Simulation summary

Compound  Symmetry  Theory  Result
Y5In2Bi  I4/mcm  r²SCAN  ⟨q_Bader⟩(Y) 1.31 e; ⟨q_Bader⟩(In) -2.08 e; ⟨q_Bader⟩(Bi) -2.09 e
Ag3(AsF6)F6  P-1  r²SCAN  ⟨q_Bader⟩(Ag) 1.41 e; ⟨q_Bader⟩(As) 3.26 e; ⟨q_Bader⟩(F) -0.63 e
PtCuZn3Sn2  No. 194  r²SCAN  ⟨q_Bader⟩(Pt) -1.26 e; ⟨q_Bader⟩(Cu) -0.39 e; ⟨q_Bader⟩(Zn) 0.18 e; ⟨q_Bader⟩(Sn) 0.56 e
La2FeIr4P3  No. 115  r²SCAN  ⟨q_Bader⟩(La) 1.59 e; ⟨q_Bader⟩(Fe) 0.54 e; ⟨q_Bader⟩(Ir) -0.72 e; ⟨q_Bader⟩(P) -0.29 e
MoSeS3Cl  No. 2  r2SCAN+rVV10  ⟨q_Bader⟩(Mo) 1.40 e; ⟨q_Bader⟩(Se) 0.10 e; ⟨q_Bader⟩(S) -0.33 e; ⟨q_Bader⟩(Cl) -0.52 e
TlCoSbCl6  No. 149  r2SCAN+U+rVV10  ⟨q_Bader⟩(Tl) 0.79 e; ⟨q_Bader⟩(Co) 1.28 e; ⟨q_Bader⟩(Sb) 1.71 e; ⟨q_Bader⟩(Cl) -0.63 e
PbHfCl6  No. 163  r2SCAN+rVV10  ⟨q_Bader⟩(Pb) 1.36 e; ⟨q_Bader⟩(Hf) 2.49 e; ⟨q_Bader⟩(Cl) -0.64 e
In4Bi5  No. 12  r2SCAN+rVV10  ⟨q_Bader⟩(In) 0.15 e; ⟨q_Bader⟩(Bi) -0.12 e
Y3Ni2Ga9  No. 71  r²SCAN  ⟨q_Bader⟩(Y) 1.60 e; ⟨q_Bader⟩(Ni) -0.59 e; ⟨q_Bader⟩(Ga) -0.40 e
Cs2Pd(SeO3)2  No. 12  r²SCAN  ⟨q_Bader⟩(Cs) 0.89 e; ⟨q_Bader⟩(Pd) 0.93 e; ⟨q_Bader⟩(Se) 1.96 e; ⟨q_Bader⟩(O) -1.11 e
Ti4Cr2Si5  No. 72  r²SCAN  ⟨q_Bader⟩(Ti) 1.23 e; ⟨q_Bader⟩(Cr) 0.41 e; ⟨q_Bader⟩(Si) -1.15 e
Sr2BiInO6  No. 201  r²SCAN  ⟨q_Bader⟩(Sr) 1.65 e; ⟨q_Bader⟩(Bi) 2.61 e; ⟨q_Bader⟩(In) 2.00 e; ⟨q_Bader⟩(O) -1.32 e
KBaBi  No. 194  r2SCAN+rVV10  ⟨q_Bader⟩(K) 0.70 e; ⟨q_Bader⟩(Ba) 1.20 e; ⟨q_Bader⟩(Bi) -1.90 e
Ba4PbSe5  I4  r2SCAN+rVV10  ⟨q_Bader⟩(Ba) 1.44 e; ⟨q_Bader⟩(Pb) 0.92 e; ⟨q_Bader⟩(Se) -1.33 e
NaAgC2  No. 123  r²SCAN  ⟨q_Bader⟩(Na) 0.87 e; ⟨q_Bader⟩(Ag) 0.32 e; ⟨q_Bader⟩(C) -0.59 e
Na4MgTeO6  C2  r²SCAN  ⟨q_Bader⟩(Na) 0.86 e; ⟨q_Bader⟩(Mg) 1.75 e; ⟨q_Bader⟩(Te) 3.32 e; ⟨q_Bader⟩(O) -1.42 e
PdPt2Ga6  P-3m1  r²SCAN  ⟨q_Bader⟩(Pd) -0.98 e; ⟨q_Bader⟩(Pt) -1.39 e; ⟨q_Bader⟩(Ga) 0.63 e
Ba3Tc2O7  No. 139  r²SCAN  ⟨q_Bader⟩(Ba) 1.56 e; ⟨q_Bader⟩(Tc) 2.06 e; ⟨q_Bader⟩(O) -1.26 e
Rb3PuCl6  No. 14  r2SCAN+U  ⟨q_Bader⟩(Rb) 0.88 e; ⟨q_Bader⟩(Pu) 2.07 e; ⟨q_Bader⟩(Cl) -0.78 e
HfTi2Pd4As4  No. 6  r²SCAN  ⟨q_Bader⟩(Hf) 1.80 e; ⟨q_Bader⟩(Ti) 1.46 e; ⟨q_Bader⟩(Pd) -0.45 e; ⟨q_Bader⟩(As) -0.73 e
OsOCl2  No. 71  r2SCAN+rVV10  ⟨q_Bader⟩(Os) 1.73 e; ⟨q_Bader⟩(O) -0.93 e; ⟨q_Bader⟩(Cl) -0.40 e
La4GeSb2Te  P2/m  r2SCAN+rVV10  ⟨q_Bader⟩(La) 1.57 e; ⟨q_Bader⟩(Ge) -1.79 e; ⟨q_Bader⟩(Sb) -1.59 e; ⟨q_Bader⟩(Te) -1.32 e
Cs3Sr2CaBr9  No. 164  r2SCAN+rVV10  ⟨q_Bader⟩(Cs) 0.89 e; ⟨q_Bader⟩(Sr) 1.57 e; ⟨q_Bader⟩(Ca) 1.55 e; ⟨q_Bader⟩(Br) -0.82 e
BaCaCuF7  No. 14  r²SCAN  ⟨q_Bader⟩(Ba) 1.76 e; ⟨q_Bader⟩(Ca) 1.70 e; ⟨q_Bader⟩(Cu) 1.74 e; ⟨q_Bader⟩(F) -0.74 e
Ba3Gd4O9  No. 146  r²SCAN  ⟨q_Bader⟩(Ba) 1.53 e; ⟨q_Bader⟩(Gd) 2.07 e; ⟨q_Bader⟩(O) -1.43 e
ScMg2Pd2  C2/m  r²SCAN  ⟨q_Bader⟩(Sc) 1.50 e; ⟨q_Bader⟩(Mg) 1.47 e; ⟨q_Bader⟩(Pd) -2.22 e
Hf4Zr5  No. 139  r²SCAN  ⟨q_Bader⟩(Hf) -0.34 e; ⟨q_Bader⟩(Zr) 0.27 e
Rb4IrSbCl12  No. 123  r2SCAN+rVV10  ⟨q_Bader⟩(Rb) 0.87 e; ⟨q_Bader⟩(Ir) 1.10 e; ⟨q_Bader⟩(Sb) 2.21 e; ⟨q_Bader⟩(Cl) -0.57 e
BiScO4  P2/c  r²SCAN  ⟨q_Bader⟩(Bi) 2.64 e; ⟨q_Bader⟩(Sc) 2.15 e; ⟨q_Bader⟩(O) -1.20 e
Er3Al5O12  Ia-3d  r²SCAN  ⟨q_Bader⟩(Er) 2.22 e; ⟨q_Bader⟩(Al) 2.57 e; ⟨q_Bader⟩(O) -1.63 e
Ca2Cu2As3  Cmcm  r²SCAN  ⟨q_Bader⟩(Ca) 1.41 e; ⟨q_Bader⟩(Cu) 0.06 e; ⟨q_Bader⟩(As) -0.98 e
SmAu2Si2  No. 139  r²SCAN  ⟨q_Bader⟩(Sm) 1.64 e; ⟨q_Bader⟩(Au) -0.91 e; ⟨q_Bader⟩(Si) 0.09 e